1. ion-pair production in the gas phase (e + Al(O2CH)3 → Al(O2CH)2⁺ + O2CH⁻ + e): r²SCAN-D4//ωB97X-D3(BJ) (remark: not checked against measurements) thermochemical threshold energy at 0 K 8.69 eV
2. copper in Fm-3m, cubic, Pb on Cu's site at the intrinsic stacking fault on (111): PBEsol on r²SCAN geometries (remark: not checked against measurements) segregation energy (on the site nearest the fault plane, negative if bound) -0.105 eV
3. substitutional Br impurity at a lattice site 2.1 Å beneath the (110) surface of Mo: RPBE on rescaled rev-vdW-DF2 geometries (remark: the same calculation in rev-vdW-DF2 missed its lab check on pure metals) substitution energy (Br taken from gaseous HBr minus ½ H2, Mo returned to solid Mo) 4.33 eV, segregation energy (from the like site 4.4 Å deep, negative if this site is favored) 0.24 eV
4. amorphous In-Ga-Zn oxide (In:Ga:Zn = 10:1:1), 6 Ga atoms, defect-free, quenched sample 4: r²SCAN with semicore states (remark: such values missed their lab check; a learned potential made the glass) mean size of the quadrupole coupling C_Q of ⁷¹Ga (over all) 13.9 MHz, mean size of the quadrupole coupling C_Q of ⁷¹Ga (over the 5 bonded to 4 O) 14.4 MHz
5. restructured bare (010) surface of β-Ga2O3 following adsorption of 7.3 molecules of HBr per square nanometer, reaction HBr(g) → HBr(surface, split or whole), 1.37 nm² cell: RPBE//r²SCAN+rVV10 (remark: not checked against measurements; a rebuilt layer, which a real surface needn't reach) mean reaction energy (from zero up to this coverage) -1.17 eV, mean reaction energy (from 5.1 per nm² up to this coverage) -0.83 eV
6. amorphous InGaZnO_x (In/Ga/Zn molar ratio 2/1/1), Ga atom (bonded to 4 O at 1.82 to 1.88 Å), defect-free, quenched sample 7: HSE06 on r²SCAN geometries (remark: such values missed their lab check; a learned potential made the glass) quadrupole coupling C_Q of ⁷¹Ga 11.4 MHz
7. reaction Ru(Me-amd)* + O* → Ru* + CH3NC(CH3)(O)NCH3* on Ru(10-15), Me-amd: N,N'-dimethylacetamidinate: RPBE//rev-vdW-DF2 (remark: this method puts whole depositions too far uphill) reaction energy (each species adsorbed separately) 2.02 eV
8. TaCl5 adsorbed on unsupported graphene, coverage 0.77 per nm², intact: r²SCAN+rVV10 deformation energy of the surface 0.00 eV, deformation energy of the adsorbate 0.10 eV, interaction energy of the deformed adsorbate and surface -0.58 eV, nonlocal dispersion term of the adsorption energy -0.38 eV, zero-point energy change on adsorption 0.01 eV, highest harmonic wavenumber of the adsorbate 427 cm-1